Simulation summary

Within ωB97X-D3(BJ), the transition state of the gas-phase protolysis HfF4 + PH3 → Hf(PH2)F3 + HF (singlet path) is found to have a d(Hf–F) of the breaking bond of 2.21 angstrom, a Mayer bond order of the scissile hafnium–fluorine bond of 0.40, a d(H–P) of the breaking bond of 1.82 angstrom, a Mayer bond order of the scissile hydrogen–phosphorus bond of 0.35, a d(Hf–P) of the forming bond of 2.74 angstrom and a Mayer bond order of the forming Hf-P bond of 0.69.
Within ωB97X-D3(BJ), Hf(OH)2F2 + H2O → Hf(OH)3F + HF (gas-phase protonolysis) is found to have a d(Hf-F) for the reacting bond of reactant 1 of 1.92 angstrom, a Hf–F Mayer bond order in the first reactant (reacting bond) of 0.94, a Hirshfeld charge of Hf in the first reactant of 0.96 e, a second reactant's reacting H–O bond length of 0.96 angstrom and a MBO of the reacting H–O bond in reactant 2 of 1.00.